chalcopyrite zinc germanium arsenide (I-42d), under biaxial strain of +2.4% in the (110) plane / DFT-r2SCAN / strain perpendicular to the (110) plane -1.158 %
AcAgOSe (P4/nmm), under biaxial strain of +1% in the (110) plane / DFT-r2SCAN / strain perpendicular to the (110) plane -0.729 %
rutile GeO2 (P42/mnm), -1% biaxial strain in the (110) plane / DFT-r2SCAN / strain perpendicular to the (110) plane 0.344 %
ZnSnSb2 (I-42d), +1.5% biaxial strain in the (110) plane / DFT-r2SCAN / strain perpendicular to the (110) plane -0.839 %
ordered In0.25Ga0.25Al0.5N (P-42m), under biaxial strain of +1.6% in the (110) plane / DFT-r2SCAN / strain perpendicular to the (110) plane -0.877 %
GaAlP2 (P-4m2), -0.8% biaxial strain in the (110) plane / DFT-r2SCAN / strain perpendicular to the (110) plane 0.742 %
MgZn2O3 (I-4m2), under biaxial strain of -0.75% in the (110) plane / DFT-r2SCAN / strain perpendicular to the (110) plane 1.111 %
CdAs2 (cadmium diarsenide) (I4122), under biaxial strain of -1.5% in the (110) plane / DFT-HSE06 / strain perpendicular to the (110) plane 0.873 %
Ca10CuAg (I4/mmm), under biaxial strain of -1.2% in the (110) plane / DFT-r2SCAN / strain perpendicular to the (110) plane 0.666 %
ordered In0.5Al0.5P (P-4m2), under biaxial strain of +0.5% in the (110) plane / DFT-r2SCAN / strain perpendicular to the (110) plane -0.517 %
T′-lanthanum cuprate (I4/mmm), under biaxial strain of +1% in the (110) plane / DFT-r2SCAN / strain perpendicular to the (110) plane -0.501 %
Y3Ru2In (P4/mmm), under biaxial strain of +2% in the (110) plane / DFT-r2SCAN / strain perpendicular to the (110) plane -1.833 %
Fe5Al4Si (P4/mmm), under biaxial strain of +1.5% in the (110) plane / DFT-PBEsol / strain perpendicular to the (110) plane -0.881 %
Ag8Al (I4/mmm), under biaxial strain of +1.5% in the (110) plane / DFT-r2SCAN / strain perpendicular to the (110) plane -2.098 %
ordered Ba0.8Ca0.2Te (I4/mmm), under biaxial strain of +0.8% in the (110) plane / DFT-HSE06 / strain perpendicular to the (110) plane -0.226 %
CuAu-ordered copper indium sulfide (P-4m2), under biaxial strain of -1.5% in the (110) plane / DFT-HSE06 / strain perpendicular to the (110) plane 1.904 %